Simulation summary

crystal; space group; system; functional; least pitch of two waveguides at 1550 nm [nm]
monoclinic YAsO3; P2_1/c; gap: HSE06, wavelength: 1550, height: 310; MPB, on r2SCAN+rVV10 with the gap of HSE06; 2370